A W atom (in Cl4W; bonded to 4 Cl, and to 4 Co of the surface) of the adsorbed product of the step WCl5 → WCl4* + Cl* on bare Co(0001) (coverage 1.19 per nm²) was studied in r2SCAN ΔSCF on r2SCAN+rVV10 geometries (remark: not checked against measurements; the program warned about the relaxation's electronic state; the product may have lower forms; about the mean of a spin-split line; less sure for a transition metal in a compound), where its initial-state W 4f7/2 binding energy shift (vs. W bound to 6 F in gaseous WF6, work function of the adsorbate-free surface added) equals -4.26 eV.